First-principles data

| Formula | System | Method | Remark | Orders of magnitude by which uptake on W(110) is faster than on Si3N4 at 150 °C | Orders of magnitude by which uptake on W(110) is faster than on Si3N4 at 250 °C | Orders of magnitude by which uptake on W(110) is faster than on Si3N4 at 350 °C |
|---|---|---|---|---|---|---|
| bare W(110) versus amorphous Si3N4 with 4.3 NH2 and 4.3 NH per nm² | initial uptake of Mo(CO)6 after the inhibitor butyl(dimethylamino)dimethylsilane (100 Pa; a layer with a one-molecule gap in each cell wherever it stays), precursor at 10 Pa | transition-state theory on rev-vdW-DF2//r2SCAN+rVV10 (no better than guessing on published processes) | this method missed its lab check on sticking probabilities; first steps on ideal surfaces, not a film's selectivity; one patch of a glass that a learned potential made; the slab has a lower form; this approach missed its lab check on selectivity; uptake on W(110) is rough | 13.2 | 11.5 | 10.3 |